Computed values

With a learned potential, we obtain for a-Si0.38Al0.32Mg0.3O1.54 a mass density of 2.636 g/cm3, a total atom concentration of 78.69 atoms/nm³ and an average cation coordination number of 4.319.